C2H5 loss from surface-bound Zn(C2H5)(acac), Zn(C2H5)(acac)* -> Zn(acac)* + C2H5*, on Co(0001), acac: acetylacetonate / RPBE//rev-vdW-DF2 (remark: a bond is so stretched that an adsorbate may be little more than its pieces; the reactant is unbound in this method, so this means little; the top lies below the separated reactants or products) / reaction barrier measured from the adsorbed reactant -0.02 eV